Calculated properties

Crystal, Space group, System, Method, Remark, Result
Al3Pt2(10-10), P-3m1, 14.6 Å film, DFT (PBE), -, work function Φ 4.6 eV
Te8VZr, P422, -, TPSS, -, net magnetization 0.1 μB per atom
MoRu3(0001), P63/mmc, 8.6 Å film, DFT-LDA, -, avg. NN distance rNN 2.528 Å; z_max − z_min of the slab's atomic positions 6.302 Å; minimum atomic pair distance r_min 2.519 Å
Cd2HgTe5Zn2, Cm, -, PW91, -, mh* (harmonic average over directions) 0.122 m_0
GeO4Ti, I41md, -, rigid-ion Morse (force field), doubtful: the cell and its end members may not have kept one structure, "E_mix (ref. GeO2 and TiO2, both P42/mnm) 11.58 meV per atom"
WMoO6, Amm2, -, HSE06@PBE, -, calculated direct band gap 2.515 eV
GeO8Si3, P2/m, "Ga-on-Si substitution (GaSi) (site 2 of 2), 1 in 12", DFT (PBE), -, lattice parameter a 4.320 Å; lattice parameter b 2.764 Å; c lattice constant 8.647 Å; avg. dopant–NN distance (6 neighbors) 1.948 Å; ΔV/V (per-atom volumes) 1.759 %
Ba2LaTaO6, C2/m, "(010) surface, 12.1 Å film", RPBE, -, electron affinity (EA) 2.4 eV
Si3Sn, C2/m, "As-on-Sn substitution (AsSn), 1 in 8", PET-OMAD-S (machine-learned potential), -, substitution energy E_sub -0.4 eV
SeTeZn2(11-20), P3m1, 8.3 Å film, DFT (PBEsol), -, surface energy 0.3 J m⁻²
PbCrO4 (lead chromate), Cmmm, "(010) surface plane, 13.4 Å film", vdW-DF-cx, doubtful: it includes the strain energy of another functional's geometry, surface energy 0.7 J m⁻²
trigonal Te, P3121, "I substituting for Te, 3.7% I", r2SCAN+D3(BJ), -, calculated energy gap between occupied and unoccupied states 0.000 eV
Ir3Pa, P4/mmm, "neutral Ir antisite on the Pa site (IrPa), under +2.4% of biaxial strain in the (001) plane, 32-atom cell", DFT (PBEsol), -, mean outward relaxation of the nearest neighbours around the defect -0.082 Å; maximum host-atom displacement 0.086 Å
RuNiGe4, R-3m, "(11-20) surface, 4.1 Å film", DFT (PBE), -, work function Φ 4.5 eV
Pb2ZrTiO6 (PZT 50/50), Amm2, "(010) surface plane, 12.0 Å film", DFT (PBEsol), -, electron affinity (EA) 3.1 eV
Mo2S2SeTe, P3m1, "Bi-on-S substitution (BiS) (site 2 of 2), 1 in 8", LAK, -, calculated maximum bandgap in the neighbourhood of the Fermi energy 0.231 eV; calculated energy gap between occupied and unoccupied states 0.000 eV
Au, Im-3m, -, DFT (PBEsol), -, density of states within about 0.4 eV of the Fermi energy 0.280 states/eV per atom
BrCl3Mg2(11-20), P-6m2, 10.8 Å film, DFT-LDA, doubtful: it includes the strain energy of another functional's geometry, surface energy 0.2 J m⁻²
chalcopyrite zinc germanium arsenide, -, "Cu-on-Zn substitution (CuZn), 12.5% Cu", r2SCAN meta-GGA, -, lattice parameter a 5.643 Å; c lattice constant 11.24 Å; avg. dopant–NN distance (4 neighbors) 2.365 Å; ΔV/V (per-atom volumes) -0.789 %
Fe2SeTe(11-20), R-3m, 7.3 Å film, DFT (PBEsol), doubtful, density of states within about 0.2 eV of the Fermi energy 1.912 states/eV per atom
O4S3SeTh4, I4mm, -, SevenNet-0 (machine-learned potential), -, bulk modulus K 120 GPa
MoS2Te2W, Cm, "sheet, 1 layer", vdW-DF2, doubtful, ionisation energy 4.5 eV
O6Sr2TiZr, Fm-3m, -, DFT (PBE), -, crystallographic density Dx 5.124 g/cc; avg. NN distance rNN 2.161 Å; lattice parameter a 8.102 Å; average distance d_avg from Ti to the 6 nearest atoms 1.972 Å; average distance d_avg from Zr to the 6 nearest atoms 2.079 Å
GeMoSi3W(010), Amm2, 6.8 Å film, PBE+rVV10L, -, work function Φ 4.4 eV
Cd4Hg2S5Te, P1, -, DFT (PBE), -, lattice parameter a 4.292 Å; lattice parameter b 7.001 Å; c lattice constant 11.37 Å
IInTe, P21/c, "sheet, 2 layers", PBE+D3(BJ), -, energy of cleavage 0.3 J m⁻²
Pt3Se2S4, -, sheet, GFN1-xTB (tight binding), doubtful: the cell and its end members may not have kept one structure, mixing energy relative to isostructural PtSe2 and PtS2 sheets -10.31 meV per atom
Al6In, -, "(100) film, about 14 Å thick ({221} on the underlying cubic axes), with Sn for the outermost Al", DFT-LDA, -, work function Φ 4.3 eV
o-hafnium dioxide(100), Pca21, 10.6 Å film, PW91, doubtful: it includes the strain energy of another functional's geometry, surface energy 1.2 J m⁻²
NbPt2(001), Immm, 16.9 Å film, DFT (PBEsol), -, surface energy 2.6 J m⁻²
BrCs4I3, Im-3m, -, DFT (PBE), -, longitudinal sound velocity vl (polycrystalline) 2.066 km/s; transverse wave speed cT in a polycrystalline solid 1.164 km/s; Debye temperature (elastic) 105.4 K
CdSe, Fm-3m, "(001) surface, 17.0 Å film", DFT (PBEsol), doubtful, density of states within about 0.2 eV of the Fermi energy 0.200 states/eV per atom